Calculated properties

crystal  symmetry  system  theory  remark  surface energy per unit area [J m-2]  experiment
LiLu2BiO6  P2_1/c, monoclinic  (11-2) surface  DFT-r2SCAN  -  1.14  -
Rb12K12AgO6Cl11  C2, monoclinic  (130) surface  r2SCAN+rVV10  perhaps lowered by a distortion  0.25  -
anti-CdI2-type Ti2O  P-3m1  (01-12) surface  DFT-r2SCAN  -  2.00  -
CuInI2  I-42d  (112) surface  r2SCAN+rVV10  -  0.22  -
La4Ir9B2  P-3m1, trigonal  (0001) surface  r2SCAN+rVV10  -  2.07  -
LiGdAg3Ir3(SO4)8  C2, monoclinic  (201) surface  DFT-r2SCAN  -  0.39  -
LiTa4Os5  C2/m, monoclinic  (10-1) surface  DFT-r2SCAN  -  3.11  -
GeTe3  Pmm2, orthorhombic  (001) surface  r2SCAN+rVV10  -  0.31  -
dicalcium diarsenate  P-1, triclinic  (101) surface  DFT-r2SCAN  -  0.65  -
Ba23HgSb8(BO3)8  P3m1, trigonal  (10-11) surface  DFT-r2SCAN  perhaps lowered by a distortion  0.56  -
CsCl-type PdIn  -  (111) surface  DFT (LDA)  -  1.20  -
K2Sn2W3O12  I2_13, cubic  (111) surface  DFT-r2SCAN  may be polar  0.41  -
fcc platinum  -  (111) surface  DFT-r2SCAN  -  1.68  Pt (Fm-3m): mean surface energy = 2.28 J/m² (at the melting point)
PaO(BO3)  P-1, triclinic  (100) surface  r2SCAN+rVV10  -  0.30  -
TiSi2O6  C2/m, monoclinic  (110) surface  DFT-r2SCAN  -  0.86  -
In3Te2  R-3m, rhombohedral  (01-15) surface  r2SCAN+rVV10  -  0.36  -